Calculated properties

Q: What does RPBE on r²SCAN geometries give for the recoil ejection of O from the surface of initially bare TiN(100), then modified (N replaced by 2 O: 11.2 per nm²) (kick along the outward normal to the O atom, which has 2 O-Ti bonds to the surface and lies 0.08 Å below the highest atom, 0.71 nm² cell at 0 K) (remark: not checked against measurements)?
A: The unrelaxed binding energy of O (cost of removal as a neutral atom, all atoms fixed) is 8.69 eV.

Q: What does rev-vdW-DF2 give for an ordered monolayer of the amine C8H19N (R-NH2 → RNH2*, R = octyl) on clean wurtzite ZnO(10-10) slab (packing density 3.98 molecules/nm², 2 per supercell) (remark: this kind of calculation missed its lab check; such tilts were far too large)?
A: The tail tilt ⟨θ⟩ from the surface normal is 47.5 °.

Task: estimate the DFT (r2SCAN) result for a vacancy on the As sublattice at the As core of the perfect 60° dislocation in gallium arsenide (space group No. 216) (Burgers vector 1/2⟨110⟩, line along ⟨110⟩, glide plane (111), core structure: glide set, with a 5/7 ring and a single period, one defect per 16.0 Å of line) (remark: this method missed its lab check in Si; includes the potential of a charged line, which depends on the cell).
Answer: segregation energy from the bulk (charge state +1) to the dislocation core (charge state -1), Fermi level at mid-gap, sign chosen so that positive means attraction 2.61 eV, binding energy to the dislocation in charge state +1 (positive = attractive) 2.37 eV and binding energy to the dislocation in charge state -1 (positive = attractive) 2.80 eV

Task: estimate the B2GP-PLYP-D3(BJ)//ωB97X-D3(BJ) result for the gas-phase dissociative electron attachment e⁻ + MgCp2(OH2) → MgCp(OH2)⁻ (as loosely held pieces) + Cp (remark: not checked against measurements).
Answer: E<sub>th</sub> (thermochemical, 0 K) 2.49 eV

Task: estimate the ωB97M-V/SMD//B3LYP-D4 with 12 explicit outer waters result for [In(C<sub>4</sub>H<sub>4</sub>O<sub>6</sub>)(OH)(H<sub>2</sub>O)<sub>4</sub>](aq) (octahedral, singlet, ligand bound by 1 carboxyl O, protonated at alcohol O ×2; ligand, in any protonation state: L-tartrate).
Answer: total IAO charge of the explicit outer hydration shell 0.04 e

Task: estimate the DFT (LDA) result for monoclinic (P21/c) ZrO2 with Ba on 6.25% of the cation sites and Ta on 12.5% of the cation sites (stress-free, one quasi-random Zr26Ta4Ba2O64 cell) (remark: not checked against measurements).
Answer: energy relative to the polar orthorhombic Pca2_1 phase -42.0 meV per formula unit

Q: What does HSE06 on r²SCAN geometries give for a Zn atom (bonded to 5 O at 2.02 to 2.18 Å) in amorphous gallium zinc oxide with an atomic Ga:Zn ratio of 1:1 (non-defective cell, melt-quench realization 8) (remark: such values missed their lab check; a learned potential made the glass)?
A: The ⁶⁷Zn quadrupolar coupling constant C_Q is 15.0 MHz.

Task: estimate the DFT (r2SCAN) result for the 108 O atoms in amorphous In<sub>2</sub>O<sub>3</sub> (non-defective cell, melt-quench realization 7) (remark: not checked against measurements; a learned potential made the glass).
Answer: initial-state O 1s core-electron binding energy (CEBE) relative to the mean of all O atoms, averaged across the 44 with bonds to 3 In -0.20 eV and initial-state O 1s core-electron binding energy (CEBE) relative to the mean of all O atoms, averaged across the 64 with bonds to 4 In 0.14 eV